| Crystal | System | Theory | Remark | Result |
|---|---|---|---|---|
| rutile TiO2 | cobalt on the titanium site, spin magnetic moments of 3 and 2 μB in charge states +2 and +1, respectively | DD-r²SCAN | the same atoms are lower as another defect; one charge is never the lowest (negative U); the carrier changes its orbital on the way; depends on the cell's size; the host also self-traps holes; from an extrapolated curve; such barriers missed their lab check, and real ones can be far lower | classical hole trapping barrier from configuration-coordinate potential energy curves, defect charge +1 before capture 0.05 eV; Marcus barrier for hole capture in charge state +1 0.05 eV |
| fluorinated (-111) face of monoclinic-phase HfO2 carrying 18.3 fluorine atoms per square nanometer | surface Hf atom (bonded to 4 F and 4 O; 2.2 Å below the adsorbate-free surface's top heavy atom) beside intact adsorbed ClF3, 0.76 nm⁻² coverage | r²SCAN on r²SCAN+rVV10 geometries | the surface is metastable, as it has a lower form; partly dissociated, with a bond stretched by over 18%; a bond of the surface opens | ground-state Bader charge of Hf 2.73 e; Hf Bader charge (core-hole state, incl. hole charge) 2.93 e |
| OH⁻ attack on the Ge-Ge bond of Ge(OH)-Ge in water, at a corner site of a ten-atom Ge cluster capped with H that models a Ge(111) surface | 3 more waters included explicitly, 1 mol dm⁻³ etchant, proceeds directly with no adduct | ωB97M-V/SMD//B3LYP-D4 | this method missed its lab check; ωB97M-V's barriers for Ge and SiGe are far above those from measured etch rates | ΔG‡ at 25 °C (maximum rise in G from the reactants or any prior minimum) 93.8 kJ mol⁻¹; log10(k_Eyring/s⁻¹) per bond at 25 °C with 1 mol/L etchant -3.6; log10 k_Eyring (second order, per bond, k in L mol⁻¹ s⁻¹, dilute limit, 25 °C) -3.6 |
| dissociation of adsorbed SiH3Cl into adsorbed SiH2Cl and H on O-covered, Si-terminated tetragonal WSi2(112) (12.9 O nm⁻²) | surface cell area 1.24 nm² | RPBE//rev-vdW-DF2 | not checked against measurements; the surface itself rearranges; it may split as it lands; may include a further rebuilding of the surface | energy of reaction with all species adsorbed separately 0.04 eV |
| a free-standing (100) film of 6 cation layers cut from polar orthorhombic (Pca21) Hf0.5Zr0.5O2 | polar axis c, Hf and Zr in alternate planes, 1×2 cell, bare, doped with 1 Ta for Hf and 1 N for O per 51 Å² cell, dopants in the second cation layer at the face with the lower vacuum level before doping | r²SCAN+rVV10 | not checked against measurements; the doped film is only metastable | layer-resolved mean bond-vector change on doping, cation layer 1 from the higher-E_vac face of the pristine film 0.00 angstrom; layer-resolved mean bond-vector change on doping, cation layer 2 from the higher-E_vac face of the pristine film 0.01 angstrom; layer-resolved mean bond-vector change on doping, cation layer 3 from the higher-E_vac face of the pristine film 0.01 angstrom; layer-resolved mean bond-vector change on doping, cation layer 4 from the higher-E_vac face of the pristine film 0.05 angstrom; layer-resolved mean bond-vector change on doping, cation layer 5 from the higher-E_vac face of the pristine film 0.13 angstrom; layer-resolved mean bond-vector change on doping, cation layer 6 from the higher-E_vac face of the pristine film 0.09 angstrom |
| wurtzite ZnS doped with 25% Ca on the cation sites | no applied stress, one quasirandom Zn36Ca12S48 supercell, lowest-energy route found for polarity inversion of 48 f.u., path unconstrained | PBEsol | not checked against measurements | polarization reversal barrier 55.7 meV per formula unit |
| hexagonal GaN | zinc-beryllium pair (Zn_{Ga}–Be_{Ga}), spin magnetic moments of 1 and 0 μB in charge states +1 and 0, respectively | HISS | one charge is never the lowest (negative U); such values missed their lab check | emission FWHM at 0 K for electron capture in charge state +1 0.60 eV |
| amorphous Ga-Zn oxide (Ga:Zn = 1:5) | O atom (bonded to 2 Ga and 1 Zn; 2.96 Å from the defect) at an O vacancy (charge 0; the missing O was bonded to 2 Ga and 1 Zn; nearest metals Ga at 1.5 Å, Ga at 1.5 Å, Zn at 2.1 Å, Zn at 3.0 Å and Zn at 3.4 Å) | LAK on r²SCAN geometries | such values missed their lab check; a learned potential made the glass | ¹⁷O QCC (C_Q) 3.22 MHz |